Calculated properties

Al₂Te₅ (space group Cmc2₁, No. 36)
functional: r²SCAN+rVV10 and r²SCAN
polaron-renormalized electron effective mass: 0.47 m_0